[r2SCAN+rVV10] OH-terminated α-cristobalite SiO2(101), 4.9 single SiOH/nm², reaction O-HfBr3* + H2O + H2O → O-HfBr2(OH)* + HBr + H2O (co-reactant's ligand exchange; following O-H* + HfBr4 → O-HfBr3* + HBr; the grafted Hf is bonded to one O and one OH of the surface), lateral cell area of 1.63 nm²: zero-point correction to the co-adsorption energy of both molecules before reaction = 0.24 eV, ZPE contribution to the overall reaction energy, with reactants and products both at infinite separation = -0.07 eV
[r2SCAN+rVV10] OH-covered m-ZrO2(-111) with 4.5 nm⁻² bridge-bonded OH, etch step *Zr + *OH + HF(g) + H2O(g) → *Zr-F + H2O(g) + H2O(g) (HF turning OH into H2O, with H2O as the proton's relay), A = 1.33 nm² per surface cell: ΔZPE for co-adsorbing both reactant molecules prior to reaction = 0.15 eV, ZPE(separated products) − ZPE(separated reactants) = -0.01 eV
[r2SCAN+rVV10] rutile-type GeO2(110) fluorinated to 5.6 terminal F and 5.6 bridging F per square nanometer, etch step *GeF + *O + HF(g) + H2O(g) → *GeF-F + *O-H + H2O(g) (HF splitting its H-F bond over GeF and O, with H2O as the proton's relay), A = 1.07 nm² per surface cell (remark: sensitive to the slab's thickness): ΔZPE for co-adsorbing both reactant molecules prior to reaction = 0.17 eV
[r2SCAN+rVV10] hydroxylated (001) surface of anatase TiO2 with 4.7 terminal OH per nm², etch step *Ti + *OH + HCl(g) + H2O(g) → *Ti-Cl + H2O(g) + H2O(g) (HCl turning OH into H2O, with H2O as the proton's relay), A = 1.28 nm² per surface cell: ΔZPE for co-adsorbing both reactant molecules prior to reaction = 0.18 eV, ZPE(separated products) − ZPE(separated reactants) = 0.04 eV
[r2SCAN+rVV10] Si(100)-(2×1), with one H on each dimer atom, etch step (*Si)2(*SiH)Si(OH) + H2O(g) + NH3(g) → (*Si)2Si(OH)2 + *SiH2 + NH3(g) (H2O breaking the Si-Si dimer bond, with NH3 as the proton's relay), 1.18 nm² cell: ΔZPE for co-adsorbing both reactant molecules prior to reaction = 0.19 eV, ZPE(separated products) − ZPE(separated reactants) = 0.02 eV
[r2SCAN+rVV10] amorphous InGaZnO4 slab with an areal density of 6.9 OH per nm², etch step *In + *OH + HF(g) + NH3(g) → *In-F + H2O(g) + NH3(g) (HF turning OH into H2O, with NH3 as the proton's relay, with its F going to In), A = 1.16 nm² per surface cell (remark: one patch of a glass that a learned potential made; the surface is metastable, as it has a lower form): ΔZPE for co-adsorbing both reactant molecules prior to reaction = 0.16 eV
[r2SCAN+rVV10] NH2/NH-terminated β-Si3N4(0001) (6.0 NH2/nm², 6.0 NH/nm²), etch step (*N)2(*NH)SiBr + HF(g) + H2O(g) → (*N)2(*NH)SiF + HBr(g) + H2O(g) (HF replacing Br, with H2O as the proton's relay), 1.50 nm² slab model: ΔZPE for co-adsorption of both molecules prior to reaction = 0.16 eV, zero-point vibrational energy (ZPVE) correction to the reaction energy, with reactants and products at infinite separation = -0.03 eV
[r2SCAN+rVV10] AlN(10-10), with one F on each top Al and one H on each top N, etch step *AlF + *N + HF(g) + HF(g) → *AlF-F + *N-H + HF(g) (HF splitting its H-F bond over AlF and N, with a second HF as the proton's relay), 0.93 nm² cell: ΔZPE for co-adsorption of both molecules prior to reaction = 0.15 eV, zero-point vibrational energy (ZPVE) correction to the reaction energy, with reactants and products at infinite separation = 0.11 eV